Calculated properties

Q: What does PBEsol give for KGeTe2 (P-421c)?
A: The theoretical density is 4.19 g/cc and the energy above the lowest-energy combination of other phases is 53 meV atom⁻¹.

Task: estimate the r2SCAN result for KBe4P3 (R-3m).
Answer: bulk elastic modulus 69 GPa

Q: What does r2SCAN give for ThCr2Si2-type LuIr2Si2 (I4/mmm)?
A: The bulk elastic modulus is 197 GPa.

Task: estimate the r2SCAN result for B1 chromium(III) nitride.
Answer: shear modulus of elasticity 194 GPa and Young's modulus 468 GPa
Measurements on CrN (Fm-3m) find a Young's modulus of 400 GPa (B1-NaCl).

Task: estimate the r2SCAN result for the NaMnAlO4 (010) surface (Pmmn).
Answer: ionization potential 3.38 eV

Q: What does r2SCAN give for TcSn15Ge31Si16O (P1)?
A: The theoretical density is 4.95 g/cc, the energy above the lowest-energy combination of other phases is 142 meV atom⁻¹ and the crystal binding energy relative to isolated atoms is 3.91 eV atom⁻¹.

Task: estimate the HSE06 result for ordered In0.5Ga0.25Al0.25P (I-4).
Answer: calculated band gap Eg 2.31 eV
In experiments on In0.5Ga0.25Al0.25P (alloy, F-43m), the band gap is 2.25 eV (disordered alloy, at direct-indirect crossover composition).

Task: estimate the r2SCAN result for the Ta5B6 (081) surface (Cmmm).
Answer: work function φ 4.66 eV

Task: estimate the r2SCAN result for Pt2Zn5Al (P4/mmm).
Answer: ΔHf -0.49 eV atom⁻¹

Task: estimate the optB86b-vdW result for BiSn5Se6 (P21/m).
Answer: ΔHf -0.41 eV atom⁻¹

Task: estimate the r2SCAN result for the (22-43) surface of Zr2BeB3 (R-3).
Answer: work function φ 4.03 eV

Task: estimate the r2SCAN result for the (20-25) surface of Sc15VRu8OsPt7 (R3m).
Answer: γ_surf 2.06 J/m2

Q: What does r2SCAN give for the Bi2CoIrSe2 (001) surface (P212121) (remark: on (001), next to Ir)?
A: The r2SCAN activation energy for dissociation of adsorbed H2 is 0.02 eV, the r²SCAN co-adsorption energy of adjacent H2 fragments is -0.49 eV and the ETS for H2 dissociation in r2SCAN is -0.48 eV.

Task: estimate the r²SCAN+rVV10 result for CsSc13Hf2Se12S12 (P2/m).
Answer: cell volume per atom 26.8 A^3/atom

Q: What does r²SCAN+U give for Ni5Co3O8 (Im-3m)?
A: The theoretical density is 6.64 g/cc and the energy above the lowest-energy combination of other phases is 6 meV atom⁻¹.

Task: estimate the r2SCAN result for ordered Zn2Ga0.5Al0.5AsSe2 (C2).
Answer: bulk elastic modulus 66 GPa

Task: estimate the r2SCAN result for neutral V_Zn in BeZnSi2As4 (P2221).
Answer: M_tot(with vacancy) − M_tot(pristine) 0.00 Bohr magnetons

Task: estimate the HSE06 result for MnCo2Al4 (R-3m).
Answer: calculated band gap Eg 0.00 eV

Task: estimate the r2SCAN result for half-Heusler NbIrGe (F-43m).
Answer: bulk elastic modulus 206 GPa

Task: estimate the r2SCAN result for ScAl3C3 (R3m).
Answer: calculated Eg (direct) 1.88 eV

Q: What does r²SCAN+rVV10 give for the GeAs2Se4 (0001) surface (R-3m)?
A: The γ_surf is 0.17 J/m2.

Task: estimate the r2SCAN result for the Sc2MnAl3 (20-25) surface (R-3m).
Answer: work function φ 3.70 eV

Task: estimate the PBEsol result for the Ni8C (001) surface (C2/m).
Answer: work function φ 5.41 eV

Task: estimate the r2SCAN result for Ti3Ni (Pm-3n).
Answer: cell volume per atom 14.9 A^3/atom